Q: What does r2SCAN give for Rb4CdO3 (space group C2/m)?
A: The magnetic moment per atom is 0.00 Bohr magnetons per atom.

Q: What does r2SCAN give for Cs2B9C2N7 (space group Amm2)?
A: The weighted surface energy of the Wulff shape is 0.59 J/m2, the Wulff area fraction of the main facet family is 74 % and the Wulff shape flatness is 6.21.

Q: What does HSE06 give for ZnO (space group P63mc)?
A: The computed direct gap E_g^dir is 2.44 eV, the crystallographic density D_x is 5.66 g/cc and the energy above the convex hull of competing phases is 6 meV/atom.
In the lab, ZnO (wurtzite, P63mc) shows a band gap of 3.37 eV (bulk). In the lab, ZnO (zincite, P63mc) shows a density of 5.6 g/cm³.

Q: What does r²SCAN give for GaAs–AlAs alloy (32% AlAs) doped with Be to 10^18.5 cm⁻³ and grown at 900 °C at anion share 0.5?
A: The log10 of the free hole concentration p in cm⁻³ is 18.41, the log₁₀(compensating charge density/cm⁻³) is 12.59, the log10 dopant solubility [cm^-3] is 20.43 and the supersaturation (μ − μ_sat) is -0.913 eV.

Q: What does HSE06 give for La3CuSiS7 (space group P63)?
A: The computed direct gap E_g^dir is 2.82 eV.

Q: What does r2SCAN give for Li2CaSiSe4 (space group I-42m)?
A: The crystallographic density D_x is 3.66 g/cc, the energy above the convex hull of competing phases is 17 meV/atom and the energy of cohesion is 3.83 eV/atom.

Task: estimate the r²SCAN+rVV10 result for Ti2Ni2SnSb (space group R3m).
Answer: average volume per atom 17.0 Å³ per atom

Task: estimate the PBE result for the (100) surface plane of WIr (space group P4/mmm).
Answer: WF 4.56 eV